1. bare Rh(111) slab, surface Rh atom (bonded to 9 Rh, and to Ta of the adsorbate; 0.2 Å above the adsorbate-free surface's top heavy atom) beside reacted Ta(NMe2)5 (split into C8H24N4Ta (on Rh) and C2H6N (on Rh)), adsorbate coverage of 1.01 per nm²: r²SCAN on r²SCAN+rVV10 geometries (remark: other products may be lower) Bader charge on Rh in the ground state -0.38 e, Q$_{Bader}$ of Rh (final state, incl. core-hole charge) -0.44 e